Computed values

Calculations on P-4m2 InGaAs<sub>2</sub>(100) [zincblende (110)] on top of P4<sub>2</sub>/mnm GeO<sub>2</sub>(110) with r²SCAN+rVV10 with HSE06 band edges yield a valence offset (film less substrate) of 2.78 eV and a conduction offset (film less substrate) of -0.412 eV. Calculations on P31c Si<sub>3</sub>N<sub>4</sub>(10-10) on top of Pbam Bi<sub>2</sub>Al<sub>4</sub>O<sub>9</sub>(010) with r²SCAN+rVV10 with HSE06 band edges yield a valence offset (film less substrate) of 0.633 eV and a conduction offset (film less substrate) of 2.92 eV. Calculations on P-3m1 BaMg<sub>2</sub>P<sub>2</sub>(0001) on top of P-3m1 Pr<sub>2</sub>O<sub>3</sub>(0001), fit 2 with r²SCAN+rVV10 with HSE06 band edges (remark: 4f levels left out) yield a valence offset (film less substrate) of 2.20 eV and a conduction offset (film less substrate) of -1.24 eV. Calculations on I4<sub>1</sub>/amd ScVO<sub>4</sub>(100) on top of R-3m RbErO<sub>2</sub>(0001) with r²SCAN+rVV10 with HSE06 band edges (remark: 4f levels left out) yield a valence offset (film less substrate) of -3.15 eV and a conduction offset (film less substrate) of -4.10 eV. Calculations on F-43m BeTe(110) on top of I4/mmm Ba<sub>2</sub>ZrO<sub>4</sub>(001) with r²SCAN+rVV10 with HSE06 band edges yield a valence offset (film less substrate) of 1.89 eV and a conduction offset (film less substrate) of -0.341 eV. With r²SCAN+rVV10 with HSE06 band edges, we obtain for P2<sub>1</sub>/c As<sub>2</sub>Se<sub>3</sub>(010) on top of R-3m Sr<sub>2</sub>NBr(10-14) a valence offset (film less substrate) of -0.753 eV and a conduction offset (film less substrate) of -1.67 eV. Calculations on Cmcm InI(010) on P63/mmc BN(0001), fit 2 with r²SCAN+rVV10 with HSE06 band edges yield a valence offset (film less substrate) of 2.17 eV and a conduction offset (film less substrate) of -1.93 eV. Calculations on P4<sub>2</sub>/mnm MgF<sub>2</sub>(110) on top of P6<sub>3</sub>/mmc Al<sub>5</sub>C<sub>3</sub>N(0001) with r²SCAN+rVV10 with HSE06 band edges yield a valence offset (film less substrate) of -7.16 eV and a conduction offset (film less substrate) of 0.175 eV. Calculations on Cmcm KCuO2(110) on F-43m InP(110) with r²SCAN+rVV10 with HSE06 band edges yield a valence offset (film less substrate) of -2.03 eV and a conduction offset (film less substrate) of -0.474 eV. Calculations on P63/mmc WSe2(0001) on P4mm PbTiO3(100) with r²SCAN+rVV10 with HSE06 band edges yield a valence offset (film less substrate) of 0.759 eV and a conduction offset (film less substrate) of -0.683 eV. With r²SCAN+rVV10 with HSE06 band edges, we obtain for P4/nmm TmOI(001) on Fd-3m Ge(100) (remark: 4f levels left out) a valence offset (film less substrate) of -2.17 eV and a conduction offset (film less substrate) of 1.17 eV. With r²SCAN+rVV10 with HSE06 band edges, we obtain for Pm-3m Rb<sub>3</sub>AuO(110) on top of P-4m2 HgCdTe<sub>2</sub>(100) [zincblende (110)] a valence offset (film less substrate) of 0.308 eV and a conduction offset (film less substrate) of 0.848 eV. With r²SCAN+rVV10 with HSE06 band edges, we obtain for P4bm Ba<sub>2</sub>TiSi<sub>2</sub>O<sub>8</sub>(100) on top of P6<sub>3</sub>/mmc MoSe<sub>2</sub>(0001) a valence offset (film less substrate) of -2.58 eV and a conduction offset (film less substrate) of 1.88 eV. With r²SCAN+rVV10 with HSE06 band edges, we obtain for Pnma CuSbS<sub>2</sub>(001) on top of Pmn2<sub>1</sub> Cu<sub>2</sub>ZnSiS<sub>4</sub>(010) a valence offset (film less substrate) of 0.150 eV and a conduction offset (film less substrate) of -0.910 eV. With r²SCAN+rVV10 with HSE06 band edges, we obtain for R-3m RbTbSe<sub>2</sub>(11-20) on top of Pm-3m BaSnO<sub>3</sub>(100) (remark: 4f levels left out) a valence offset (film less substrate) of 1.93 eV and a conduction offset (film less substrate) of 1.88 eV. With r²SCAN+rVV10 with HSE06 band edges, we obtain for I-42d CuGaSe<sub>2</sub>(101) on top of C2/m AlWO<sub>4</sub>(20-1) a valence offset (film less substrate) of 1.53 eV and a conduction offset (film less substrate) of 0.559 eV.